Computed values

According to r²SCAN with HSE06 band edges, a Li(i) center in xenotime-type scandium phosphate (remark: further charges may be stable) has a N_unpaired (q = +1) of 0.00 and a N_unpaired (q = 0) of 1.
According to r²SCAN with HSE06 band edges, a W(Ta) center in monoclinic TaON (tantalum oxynitride) [C2/m] (4i site at (0.19, 0, 0.8)) has a N_unpaired (q = +1) of 0.00, a N_unpaired (q = 0) of 1 and a N_unpaired (q = -1) of 0.00.
According to r²SCAN with HSE06 band edges, a Mg(Li) center in rhombohedral NbLi7O6 [R3] (Wyck. 3a, frac. coords. 0 0 0) (remark: further charges may be stable; The perfect crystal gains by a distortion that a defect or a carrier set off in another calculation, so it is probably unstable at 0 K, and these numbers are for the undistorted form) has a N_unpaired (q = +1) of 0.00 and a N_unpaired (q = 0) of 1.
At the r²SCAN with HSE06 band edges level, F on O's site in Al2SiO5 [Pnnm] (site 4g at 0.08 0.14 0) (remark: further charges may be stable) shows a N_unpaired (q = +1) of 0.00 and a N_unpaired (q = 0) of 1.